DFT results

| Compound | Space group | System | Functional | Remark | Result |
|---|---|---|---|---|---|
| FeRh₂Pt | I4̄m2 | - | r²SCAN | - | unscreened free-electron (Drude) plasma energy 4.61 eV; minimum principal-axis bare plasma energy ħω_p,min 4.33 eV; plasmonic figure of merit −ε′/ε″ at 633 nm 0.40; fraction of incident sunlight absorbed by an opaque specimen 29 %; daylight transmission at 10 nm thickness 10 %; width of the hyperbolic region 0.00 eV |
| Sr₂Ag | I4/mcm | - | r²SCAN | - | nearest-neighbour Sr–Ag distance 3.43 Å |
| C18H30O24Zn3 | C2 | - | r2SCAN+rVV10 | - | bulk/shear modulus ratio 2.39; longitudinal wave speed c_L 5.48 km/s; transverse speed of sound 2.84 km/s; average speed of sound 3.18 km/s; Debye temperature 459 K; theoretical minimum κ_L 1.5 W m⁻¹ K⁻¹ |
| Zr6Rh2N | C2/m | - | r²SCAN | - | average net Bader charge per Zr atom 1.10 e; average net Bader charge per Rh atom -2.30 e; average net Bader charge per N atom -1.98 e |
| La₆Ru₂Zn | C2/m | - | r²SCAN | - | Ru-site V_zz 12.5 ×10²¹ V/m²; quadrupole asymmetry parameter for ruthenium 0.21; Ru quadrupolar coupling magnitude 139 MHz; maximum ruthenium nuclear quadrupole resonance (NQR) frequency 41.3 MHz; Zn-site V_zz -1.82 ×10²¹ V/m²; quadrupole asymmetry parameter for zinc 0.76 |
| Pb2NiPdO6 | R3 | - | HSE | - | computed direct gap E_g^dir 1.25 eV; computed band gap with SOC 1.15 eV |
| Sc₃Ni₂RhSn₃ | P6̄2m | - | r²SCAN | - | average atomic basin volume of scandium from Bader analysis 11.4 Å^3; average atomic basin volume of nickel from Bader analysis 19.7 Å^3; average atomic basin volume of rhodium from Bader analysis 20.1 Å^3; average atomic basin volume of tin from Bader analysis 22.9 Å^3 |
| K3PmEr2Te6 | C2/m | - | r2SCAN+rVV10 shifted to the HSE06 gap | - | refractive index extrapolated to infinite wavelength 2.50; ε_inf 6.23; real part of the complex refractive index at 589 nm 2.79; birefringence Δn at long wavelengths 0.176; birefringence (λ = 589 nm) 0.315; lowest photon energy with direct absorption coefficient α_dir ≥ 1 μm⁻¹ 2.86 eV |
| TaCrGe | Pnma | - | r²SCAN | - | Ta 5d PDOS at E_F (states/eV/Ta atom) 0.26; Cr 3d PDOS at E_F (states/eV/Cr atom) 0.26; Ge 4s PDOS at E_F (states/eV/Ge atom) 0.005; Ge 4p PDOS at E_F (states/eV/Ge atom) 0.035 |
| Zr4Rh7Si6 | Im-3m | - | r²SCAN | - | incompressibility 198 GPa |
| Rh₆Zn₅P | Immm | - | r²SCAN | - | Rh 4d PDOS at E_F (states/eV/Rh atom) 0.43; Zn 3d PDOS at E_F (states/eV/Zn atom) 0.012; P 3p PDOS at E_F (states/eV/P atom) 0.14 |
| La₃PtO₇ | Cmcm | - | r²SCAN | - | mean atomic volume 14.5 A^3/atom |
| BaCo₂(P₂O₇)₂ | P1̄ | - | r2SCAN+U | - | formation energy per atom -2.33 eV atom⁻¹ |
| columbite CuNb₂O₆ | - | - | r²SCAN | - | DOS effective mass m_d* of the conduction band 4.7 m₀; effective density of states for electrons at room temperature 2.6e+20 cm^-3; energy difference from the first conduction band to the next with the same spin 0.00 eV; m_h 11 m₀; density of states effective mass of holes 11 m₀; hole effective density of states (Nv) at room temperature 8.9e+20 cm^-3 |
| Ba₃PbBr₄F₄ | P4mm | - | r2SCAN+rVV10 | - | formation energy per atom -3.07 eV atom⁻¹ |
| BaPbSnCl₆ | P4₂nm | - | r2SCAN+rVV10 | - | Sn-site V_zz -2.10 ×10²¹ V/m²; quadrupole asymmetry parameter for tin 0.94 |
| AcMg₂H₇ | P4₁2₁2 | - | r²SCAN | - | energy above the convex hull 4 meV atom⁻¹; crystal binding energy relative to isolated atoms 2.75 eV atom⁻¹; density 4.58 g/cm^3; formation energy with SOC -0.424 eV atom⁻¹ |
| Hf4PdPt3 | Pm | - | r²SCAN | metallic, and in good metals electrons carry most of the heat | bulk/shear modulus ratio 3.29; longitudinal wave speed c_L 4.04 km/s; transverse speed of sound 1.88 km/s; average speed of sound 2.12 km/s; Debye temperature 238 K; theoretical minimum κ_L 0.62 W m⁻¹ K⁻¹ |
| CsMnCl3·2H2O | Pcca | - | r2SCAN+U | - | nearest-neighbour O–H distance 0.98 Å; nearest-neighbour H–Cl distance 2.19 Å; nearest-neighbour Mn–O distance 2.20 Å; nearest-neighbour Mn–Cl distance 2.55 Å; nearest-neighbour Cs–Cl distance 3.52 Å |
| NH₄FrF₂ | Pnma | - | r²SCAN | - | hole effective mass along b 3.4 m₀; hole effective mass along the a axis 6.7 m₀; hole effective mass along c 13 m₀ |
| C₁₁H₁₆N₄O₅ | P2₁ | - | r2SCAN+rVV10 | - | hole effective mass along the a axis 1.4 m₀ |
| SrZn12 | I4/mmm | - | r²SCAN | - | shortest Zn–Zn distance 2.56 Å; nearest-neighbour Sr–Zn distance 3.20 Å |
| Yb2RhOsO6 | C2/m | 189Os Mössbauer spectrum | r²SCAN | - | Os Mössbauer isomer shift with respect to the ¹⁸⁹Ir source 0.89 mm/s |
| CaPbF₆ | Fm3̄m | - | r²SCAN | - | modulus of rigidity (G) 22.4 GPa; modulus of elasticity 59.4 GPa; Poisson ratio 0.33; density 3.74 g/cm^3; bulk modulus of elasticity 56.9 GPa; universal elastic anisotropy index 8.9 |
| Fe3Ge2O8 | P21/c | - | r2SCAN+U | - | effective electron mass at 2° to the c direction 15 m₀; electron m* (∥ b) 18 m₀; electron effective mass m* along a direction tilted 2° from the reciprocal axis a* 49 m₀ |
| Mg₂Co₂In | Immm | - | r²SCAN | - | net magnetization 0.00 Bohr magnetons per atom |
| CuAlTeS | I212121 | - | r²SCAN | - | centre of gravity of the occupied Te 5p states with respect to the top of the valence band -3.06 eV; number of electrons in occupied 3p states per S atom 4.8; centre of gravity of the occupied S 3p states with respect to the top of the valence band -4.41 eV |
| Ba₂SrGe₂ | C2/c | - | r²SCAN | metallic, and in good metals electrons carry most of the heat | bulk/shear modulus ratio 2.02; longitudinal wave speed c_L 2.95 km/s; transverse speed of sound 1.61 km/s; average speed of sound 1.80 km/s; Debye temperature 160 K; theoretical minimum κ_L 0.31 W m⁻¹ K⁻¹ |
| LaTc₂Al₂B | P4/mmm | - | r²SCAN | - | volume-specific absorption cross-section σ_abs/V of a small sphere in H₂O (400–700 nm) 19 μm²/μm³; volume-specific absorption cross-section σ_abs/V of a small sphere in H₂O (700–1350 nm) 5.7 μm²/μm³ |
| La3MgRh | C2/m | - | r²SCAN | - | average atomic basin volume of lanthanum from Bader analysis 29.5 Å^3; average atomic basin volume of magnesium from Bader analysis 33.1 Å^3; average atomic basin volume of rhodium from Bader analysis 28.8 Å^3 |
| La₄RhPtBr₂ | P2/m | - | r2SCAN+rVV10 | - | wavelength of the reflectance dip 600 nm; R at the reflectance dip 28 % |
| Sc2FeRu3 | R-3m | - | r²SCAN | - | DOS(E_F) 0.69 per eV per atom |